Simulation summary

HSE06 on r²SCAN geometries run on amorphous Ga-Zn oxide (Ga:Zn = 1:5), Zn atom (bonded to 3 O; to 4 O without the defect; 1.65 Å from the defect) at an O vacancy (charge 0; the missing O was bonded to 1 Ga and 2 Zn; nearest metals Zn at 1.6 Å, Zn at 1.6 Å, Ga at 1.6 Å, Zn at 3.2 Å and Zn at 3.4 Å) (remark: such values missed their lab check; a learned potential made the glass) finished: QCC C_Q for Zn-67 = 40.0 MHz